{"formula": "H2O adsorbed on Cl-precovered Mo(110) with 8.9 Cl atoms per nm²", "case": "1.12 nm² surface supercell", "xc": "r2SCAN+rVV10//rev-vdW-DF2", "remark": "the same calculation in rev-vdW-DF2 missed its lab check on clean surfaces", "ΔE_ads (negative for stable adsorption) [eV]": -0.20}